First-principles data

We ran HSE06 on Y₂ScAg₃S₆ (P31m, No. 157) and found that its polycrystalline shear modulus in the Voigt-Reuss-Hill approximation is 21.06 GPa, its Young's modulus (Voigt–Reuss–Hill average) is 56.94 GPa, its formation energy referenced to the P3m1 phases of YAgS₂ and ScAgS₂ is 7.128 meV atom⁻¹, its Poisson's ratio (Voigt–Reuss–Hill average) is 0.352, its longitudinal sound velocity vl (polycrystalline) is 4.516 km/s and its polycrystalline transverse sound velocity is 2.161 km/s.
We ran PET-OMat-S (machine-learned potential) on FeCo2Ni2 (I4mm) and found that its polycrystalline shear modulus in the Voigt-Reuss-Hill approximation is 85.18 GPa, its Young's modulus (Voigt–Reuss–Hill average) is 218.4 GPa, its stiffness matrix element C11 is 319.1 GPa, its stiffness matrix element C12 is 47.00 GPa, its stiffness matrix element C13 is 131.3 GPa and its stiffness matrix element C33 is 247.6 GPa.
We ran PET-OMat-S (machine-learned potential) on NbFeNiGa (I4̄m2, No. 119) and found that its polycrystalline shear modulus in the Voigt-Reuss-Hill approximation is 67.78 GPa, its Young's modulus (Voigt–Reuss–Hill average) is 181.4 GPa, its stiffness matrix element C11 is 234.2 GPa, its stiffness matrix element C12 is 166.9 GPa, its stiffness matrix element C13 is 158.4 GPa and its stiffness matrix element C33 is 246.8 GPa.
When Hf₃TaRh₂ (P4/mmm, No. 123) is calculated with PET-MAD-S 1.6 (machine-learned potential), the polycrystalline shear modulus in the Voigt-Reuss-Hill approximation is 41.46 GPa, the Young's modulus (Voigt–Reuss–Hill average) is 113.6 GPa, the stiffness matrix element C11 is 183.9 GPa, the stiffness matrix element C12 is 157.7 GPa, the stiffness matrix element C13 is 112.3 GPa and the stiffness matrix element C33 is 183.4 GPa.
We ran SevenNet-l3i5 (machine-learned potential) on ZnGa₂Se₂S₂ (P4̄2m, No. 111) and found that its polycrystalline shear modulus in the Voigt-Reuss-Hill approximation is 24.04 GPa, its Young's modulus (Voigt–Reuss–Hill average) is 61.20 GPa, its stiffness matrix element C11 is 66.10 GPa, its stiffness matrix element C12 is 39.78 GPa, its stiffness matrix element C13 is 33.08 GPa and its stiffness matrix element C33 is 61.30 GPa.
When Sn₆SiO₈ (F4̄3m, No. 216) is calculated with PBEsol, the polycrystalline shear modulus in the Voigt-Reuss-Hill approximation is 21.28 GPa, the Young's modulus (Voigt–Reuss–Hill average) is 54.69 GPa, the stiffness matrix element C11 is 61.46 GPa and the stiffness matrix element C12 is 32.80 GPa.
When SrAu₂Zn₂ (P4/nmm, No. 129) is calculated with PET-OMat-S (machine-learned potential), the polycrystalline shear modulus in the Voigt-Reuss-Hill approximation is 10.46 GPa, the Young's modulus (Voigt–Reuss–Hill average) is 29.70 GPa, the stiffness matrix element C11 is 85.30 GPa, the stiffness matrix element C12 is 37.78 GPa, the stiffness matrix element C13 is 57.86 GPa and the stiffness matrix element C33 is 81.19 GPa.
When FrCsMn₂Br₆ (P6̄m2, No. 187) is calculated with PBEsol (remark: not the ground state), the polycrystalline shear modulus in the Voigt-Reuss-Hill approximation is 6.61 GPa, the Young's modulus (Voigt–Reuss–Hill average) is 17.32 GPa, the ω_max(Γ) of the simulation cell is 222.1 cm⁻¹, the maximum local spin moment is 4.370 μ_B, the E_MCA (positive: easy axis, negative: easy plane) is -0.025 meV atom⁻¹ and the K_MCA (> 0 for an easy axis) is -0.127 MJ/m³.